Calculated properties

At the r²SCAN level, anatase TiO2 (I41/amd) with W on 3.12% of the Ti sites (9.1×10²⁰ cm⁻³) (periodic array of neutral dopants, at the undoped r2SCAN lattice) (remark: the same calculation in HSE06 missed its lab check) shows a spin-orbit correction to the optical effective mass m*_opt in a rigid-band model of the pristine host at equal electron density of 0.0 %.